{"formula": "Si28B6P4O75 model of BPSG with three B and two P for every 14 Si", "case": "reaction P-O + HBr → P-Br + H-O of one molecule with one P-O bond, at one 1.58 Å bond picked as typical, with the attacked P bonded to 4 O, and the leaving O to 1 B and 1 P at an angle of 140° to the bond, in the product", "xc": "r2SCAN+rVV10", "remark": "the glass is a bond-switching model; other bonds change too", "net atomic charge on the attacked P (Bader) [e]": 3.40, "AIM charge on the departing oxygen atom [e]": -1.43, "Bader charge on the Br atom of the molecule [e]": -0.35, "net Bader charge on the transferring H [e]": 0.64}